When F in an interstitial position in ferroelectric LiTaO3 is calculated with r2SCAN with HSE06 band edges (remark: a lower state may be missing; the host's gap is unsure; the carriers probably lie mostly on the host's atoms; the guest may have taken a host atom's site), the transition level above valence band (+3/+2) is 1.23 eV, the transition level below conduction band (+3/+2) is 4.21 eV, the transition level above valence band (+2/+1) is 1.49 eV, the transition level below conduction band (+2/+1) is 3.94 eV, the transition level above valence band (+1/-1) is 2.34 eV and the transition level below conduction band (+1/-1) is 3.10 eV. We ran HSE06 hybrid DFT on La on Mo's site in 3R-MoS2 in R3m (remark: may be too deep; less sure for a partly filled d or f shell; a charge may not be stable; not checked against measurements) and found that its transition level above valence band (-2/-3) is 1.07 eV and its transition level below conduction band (-2/-3) is 0.27 eV. We ran r2SCAN meta-GGA on Si-site Ag in zinc-blende SiGe (atomically ordered alloy, global-minimum geometry for each charge state q) (remark: the spin is unsure; not checked against measurements) and found that its transition level above valence band (0/-1) is 0.36 eV, its pressure coefficient of the transition level's height above the valence band (0/-1) is -2 meV/GPa and its pressure coefficient of the transition level's depth below the conduction band (0/-1) is -16 meV/GPa. When interstitial Ti in zinc-blende InSb in F-43m is calculated with r2SCAN+rVV10 with HSE06 band edges (remark: an unsure finite-size correction; a lower state may be missing; spin-orbit coupling matters here, and is left out; less sure for a partly filled d or f shell; a charge may not be stable; this method missed its lab check), the transition level above valence band (+3/+2) is 0.00 eV, the transition level below conduction band (+3/+2) is 0.36 eV, the transition level above valence band (+2/+1) is 0.22 eV and the transition level below conduction band (+2/+1) is 0.14 eV. When freestanding monolayer 2H-MoTe2 with O2 at the Te site is calculated with r2SCAN+rVV10 (remark: such values missed their lab check), the transition level above valence band (+1/0) is -0.21 eV, the transition level below conduction band (+1/0) is 1.38 eV, the transition level relative to the vacuum level (+1/0) is -5.29 eV, the transition level above valence band (0/-1) is 1.24 eV, the transition level below conduction band (0/-1) is -0.07 eV and the transition level relative to the vacuum level (0/-1) is -3.83 eV. We ran DD-r2SCAN on B on a lattice site paired with Si on a lattice site in cubic diamond (C) (most favourable atomic arrangement for each defect charge) (remark: the pair may not be bound) and found that its transition level above valence band (0/-1) is 1.66 eV, its pressure coefficient of the transition level's height above the valence band (0/-1) is 2 meV/GPa and its pressure coefficient of the transition level's depth below the conduction band (0/-1) is 3 meV/GPa. When O_i defect in amorphous Ga-Zn oxide, cation ratio Ga:Zn = 5:1 (at a site where it rests at charge 0 as a peroxide ion, with O bonded to Zn at 2.05 Å, Ga at 2.11 Å, Ga at 2.34 Å, and O bonded to Ga at 1.83 Å) is calculated with r2SCAN meta-GGA (remark: a learned potential made the glass; not checked against measurements, and a related check on crystals missed; one site in one model), the transition level above valence band (0/-2) is 0.86 eV. When interstitial Zr in diamond cubic Si in Fd-3m (net spin 3 μB at charge +1 and 2 μB at charge 0) is calculated with DD-r2SCAN (remark: the spin is unsure), the transition level above valence band (+1/0) is 0.83 eV and the transition level below conduction band (+1/0) is 0.32 eV. When Si (Fd-3m) is measured, the defect level below the conduction band is 0.41 eV (single crystal, for Zr, donor, interstitial Zr, DLTS) and the defect level below the conduction band is 0.42 eV (single crystal, for Zr, donor, interstitial, DLTS). When Hf-site Re in free-standing 1T-HfS2 single layer is calculated with dielectric-dependent range-separated hybrid r2SCAN (remark: such values missed their lab check), the transition level above valence band (+1/0) is 0.46 eV, the transition level below conduction band (+1/0) is 2.59 eV, the transition level relative to the vacuum level (+1/0) is -7.03 eV, the transition level above valence band (0/-1) is 2.33 eV, the transition level below conduction band (0/-1) is 0.72 eV and the transition level relative to the vacuum level (0/-1) is -5.16 eV. When Zr-site Na in t-ZrO2 is calculated with r2SCAN with HSE06 band edges (remark: a charge may not be stable; the host's gap may be too narrow; the carriers probably lie mostly on the host's atoms), the transition level above valence band (-1/-3) is 1.50 eV and the transition level below conduction band (-1/-3) is 4.20 eV. When S on As's site in zinc-blende InAs in F-43m is calculated with HSE06 + a hydrogenic model with r2SCAN's band mass (remark: spin-orbit coupling matters here, and is left out; this method missed its lab check), the transition level above valence band (+1/0) is 0.43 eV and the transition level below conduction band (+1/0) is 0.00 eV. When Se on O's site in monoclinic HfO2 in P21/c (on the O site with 4 Hf neighbours at a mean 2.20 Å, net spin 1 μB at charge +5 and 0 μB at charge +4) is calculated with r2SCAN meta-GGA (remark: it has rearranged away from the named sites; one charge is never the lowest (negative U); an unsure charge correction; one charge would lose its carrier to a band; the host itself traps this carrier about as well; this method missed its lab check), the transition level above valence band (+5/+4) is -0.50 eV and the transition level below conduction band (+5/+4) is 5.09 eV. When an extra Ru atom in amorphous TiO2 (mean over cells' lowest sites) is calculated with r2SCAN+rVV10 on r2SCAN geometries (remark: not checked against measurements; a learned potential made the glass), the transition level above valence band (+4/+3) is 1.54 eV and the transition level above valence band (+3/+2) is 1.95 eV. We ran HSE06 hybrid DFT on rhenium occupying one tungsten site in a single layer of 2H-WSe2 in vacuum with both in-plane lattice constants expanded by 2% (remark: such values missed their lab check) and found that its transition level above valence band (+1/0) is 1.08 eV, its transition level below conduction band (+1/0) is 0.71 eV, its transition level relative to the vacuum level (+1/0) is -4.48 eV, its transition level above valence band (0/-1) is 1.88 eV, its transition level below conduction band (0/-1) is -0.09 eV and its transition level relative to the vacuum level (0/-1) is -3.68 eV. We ran r2SCAN meta-GGA on an extra Ca atom in hydrogenated amorphous carbon (a-C:H) with 36% H (mean over cells' lowest sites) (remark: not checked against measurements; the glass is a bond-switching model; charge or spin leaves the guest in some cells) and found that its transition level above valence band (+2/+1) is 0.01 eV. We ran HSE06 hybrid DFT on Sb on Al's site in wurtzite AlN in P63mc (remark: the host's gap may be too narrow) and found that its transition level above valence band (+2/0) is 3.22 eV and its transition level below conduction band (+2/0) is 2.37 eV.